First-principles data

- alpha-quartz SiO2 (P3_221), N–As complex (NO–AsSi), charge 0, atom: O with 1 Si at 1.64 Å and 1 As at 1.72 Å, 1.7 Å from the defect: r2SCAN ΔSCF (remark: such values missed their lab check) O 1s core-level shift (CLS) referenced to the ideal bulk crystal 0.21 eV, initial-state contribution to the O 1s core-level shift relative to the perfect crystal 0.81 eV, final-state contribution to the O 1s core-level shift relative to the perfect crystal -0.60 eV
- reaction TiBr4(g) + 7/2 [AlI3]2(g) + 13/2 H2(g) → Al3Ti(s) + 4 AlBrI2(g) + 13 HI(g): optB88-vdW//rev-vdW-DF2 (remark: this method missed its lab check, putting depositions too far uphill) electronic energy of reaction 15.64 eV, Gibbs reaction energy at 200 °C, all gases at 1 bar each 10.54 eV, Gibbs reaction energy at 300 °C, all gases at 1 bar each 9.59 eV, Gibbs reaction energy at 400 °C, all gases at 1 bar each 8.67 eV
- Al3Zr (Pm-3m), V_Al-V_Zr divacancy: DFT-PBEsol (remark: not checked against measurements) Eb (Al vacancy and Zr vacancy, positive if bound) -0.03 eV
- Si44N62H26 supercell representing amorphous SiN:H with 20 at% H, reaction Si-H + CH3OH → Si-OCH3 + H2 of one molecule with one Si-H bond, one representative site, reacting bond 1.47 Å, attacked Si coordinated by H (1.47 Å) and 3 N (1.69, 1.70, 1.71 Å), leaving H by 1 Si: rev-vdW-DF2 on r2SCAN+rVV10 geometries (remark: barely checked against measurements; the glass is a bond-switching model; probably about 0.2 eV too low, to judge by coupled cluster on molecules) TS energy (relative to the isolated molecule and bare glass) 1.74 eV, reaction barrier measured from the molecule's most stable state beside the bond 2.64 eV
- gaseous InH2, name: indium dihydride: ωB97X-D3(BJ) harmonic frequency 1 of 3 (lowest to highest) 626 1/cm, harmonic frequency 2 of 3 (lowest to highest) 1689 1/cm, harmonic frequency 3 of 3 (lowest to highest) 1731 1/cm
- non-crystalline Si3N4 with areal densities of 4.3 fluorine atoms/nm² and 4.3 NH groups/nm², etch step (*N)3SiF + H2O(g) → (*N)2SiF(OH) + *NH (H2O breaking the Si-N back bond), Si site, starting coordination 1 F (1.58 Å) + 3 N (1.73, 1.77, 1.80 Å), rupture of the 1.80 Å bond, lateral cell area 1.16 nm²: transition-state theory on HSE06-D3(BJ)//r2SCAN+rVV10 (remark: r2SCAN+rVV10 missed its lab check on barriers; a higher saddle may lie on the way; its edge-sharing tetrahedra may be unusually reactive; one patch of a glass that a learned potential made; one site of one small amorphous model; the surface is metastable, as it has a lower form) log₁₀ of the barrier-crossing rate (s⁻¹ per free site) from the gas phase at 25 °C and 1 Torr -4.6, log₁₀ of the barrier-crossing rate (s⁻¹ per free site) from the gas phase at 250 °C and 1 Torr -2.1, log₁₀ of the barrier-crossing rate (s⁻¹ per free site) from the gas phase at 600 °C and 1 Torr -0.7, log base 10 of the per-second reaction rate constant of the adsorbed species at 25 °C -3.4, log base 10 of the per-second reaction rate constant of the adsorbed species at 250 °C 3.0, log base 10 of the per-second reaction rate constant of the adsorbed species at 600 °C 6.3
- wz-GaN with a cation-site In concentration of 50%, zero external stress, random alloy modelled by one Ga24In24N48 SQS, no domain walls: DFT-HSE06 (remark: not checked against measurements) elastic constant C11 286 GPa, elastic constant C12 121 GPa, elastic constant C13 97 GPa, elastic constant C33 301 GPa, elastic constant C44 73 GPa
- CH3(ads) → CH2(ads) + H(ads) on NiSi(111) with mixed Ni/Si termination: harmonic transition-state theory on rev-vdW-DF2 (remark: this method missed its lab check on barriers) log10 of the forward rate coefficient in s⁻¹ at 200 °C -2.2, log10 of the forward rate coefficient in s⁻¹ at 300 °C 0.3, log10 of the forward rate coefficient in s⁻¹ at 400 °C 2.1, log10 of the reverse rate constant in s⁻¹ at 300 °C, per site at unit coverages 2.2
- HfI4 on p(2×2)-O/Ir(111), 0.25 ML O in fcc hollows, adsorbed as the whole molecule, 0.98 per square nanometre: r2SCAN+rVV10 (remark: not checked against measurements; partly dissociated, with a bond stretched by over 18%; at best metastable, as a reacted form is lower in r2SCAN+rVV10; a bond of the surface opens) E_slab+ads − E_slab − E_ads,free -4.48 eV
- Ru(acac)3 adsorbed on Ru(0001) precovered with 15.7 Si per nm², 1.59 nm² cell, acac: acetylacetonate: RPBE//rev-vdW-DF2 (remark: the same calculation in rev-vdW-DF2 missed its lab check on clean surfaces; the search may have missed a lower arrangement of the layer) chemisorption or physisorption energy (negative if bound) 0.61 eV
- amorphous Al2O3 surface with an OH density of 7.2 nm⁻², reaction OH* + aniline → NHPh* + H2O, 1.11 nm² supercell, gas pressure 10 Pa: transition-state theory on rev-vdW-DF2//r2SCAN+rVV10 (remark: this method missed its lab check on sticking probabilities; one patch of a glass that a learned potential made; the slab has a lower form) Arrhenius activation energy of the reaction from the adsorbed state at 250 °C 1.42 eV, log10[k(250 °C)/s⁻¹] for the adsorbed precursor state reacting -1.1, log10(k_−1/s⁻¹) for the reverse step at 250 °C 8.2, log10 γ (γ = reaction probability per collision) at 250 °C -7.7
- low-density amorphous InGaZnO4 (5.53 g/cm³), In atom (bonded to 6 O; to 5 O without the defect; 2.79 Å from the defect) at interstitial H (charge -1; as a hydroxyl; nearest metals Zn at 2.4 Å, Ga at 2.5 Å, In at 2.5 Å, In at 2.8 Å and Ga at 3.2 Å): HSE06 on r2SCAN geometries (remark: such values missed their lab check, which had only other elements; a learned potential made the glass; metals trap two of the electrons, and in HSE06 such forms are almost never as stable as charge +1; includes a lasting rearrangement of the glass) nuclear quadrupole interaction constant C_Q(¹¹⁵In) -294 MHz
- BaSn (Cmcm), axis convention c < a < b: r2SCAN + Boltzmann transport with electron-phonon scattering (remark: this method missed its lab check) electrical resistivity due to phonon scattering at 295 K, current along a 64.8 uOhm cm, ρb(295 K), phonon-limited 312 uOhm cm, electrical resistivity due to phonon scattering at 295 K, current along c 37.4 uOhm cm, resistivity due to phonon scattering at T = 295 K (1/σ_avg, with σ averaged over directions) 66.1 uOhm cm, EMFP at 295 K (ρλ product / phonon-limited resistivity) 11.2 nm
- gaseous TaOI2⁺, singlet, cation of: diiodooxotantalum: ωB97X-D3(BJ) zero-point vibrational energy 0.126 eV
- wurtzite GaN with Lu on 8.33% of the cation sites, stress-free, one quasi-random Ga44Lu4N48 cell: DFT-r2SCAN (remark: not checked against measurements) unit-cell dimension a 3.228 Å, unit-cell dimension along the c axis 5.216 Å
- NiAl (Pm-3m), isolated 0.61 nm thick (110) slab, thickness: 3 atomic layers, top-side adsorbate: ordered Cl at 8.6 atoms/nm², temperature: 300 K, transport direction: [1-10]: DFT-r2SCAN (remark: not checked against measurements; the adsorbed atoms are so close that they probably repel and overlap) ballistic conductance per unit width G/W 4.73 G₀/nm, area-normalized ballistic conductance 0.604 ×10¹⁵ S/m², conductance per unit cross section relative to bulk in the ballistic limit 0.588, electrical conductivity normalized to the bulk value for the same constant relaxation time 0.356, fraction of the adsorbate-free film's ballistic conductance along the same lattice direction 0.709